First-principles data

## orthorhombic Al3Zn2La2 [Cmcm], yttrium replacing lanthanum (12-fold site), 25% Y-doped
r2SCAN meta-GGA results
density of states within about 0.4 eV of the Fermi level: 0.489 states/eV per atom

## tetragonal NiSrGe3 [I4mm]
r2SCAN meta-GGA results
density of states within about 0.4 eV of the Fermi level: 0.326 states/eV per atom

## Zr4PN2 [Cmcm], neutral B interstitial, 28-atom cell
HSE06 hybrid DFT results
density of states within about 0.4 eV of the Fermi level: 0.339 states/eV per atom

## tetragonal Sn2InMg9 [P4/mmm], neutral indium antisite on the tin site, simulation box of 24 atoms
DFT (PBEsol) results
remark: doubtful
density of states within about 0.4 eV of the Fermi level: 0.371 states/eV per atom

## cubic MoW2Nb [Fm-3m], tantalum replacing niobium, 6.25% Ta-doped
r2SCAN meta-GGA results
density of states within about 0.4 eV of the Fermi level: 0.492 states/eV per atom

## trigonal IrRu2Sc3 [P-3m1]
MS-PBEl results
density of states within about 0.4 eV of the Fermi level: 0.614 states/eV per atom

## trigonal CoIrSrO6 [P312], neutral hydrogen interstitial, simulation box of 27 atoms
DFT (PBEsol) results
density of states within about 0.4 eV of the Fermi level: 0.651 states/eV per atom
spin polarisation near the Fermi level: -0.30 %
net spin moment of the cell: 1.173 μB
largest spin moment on one atom: 0.301 μB

## cubic Zn2CuPd [Fm-3m], neutral palladium antisite on the zinc site, simulation box of 32 atoms
r2SCAN meta-GGA results
density of states within about 0.4 eV of the Fermi level: 0.322 states/eV per atom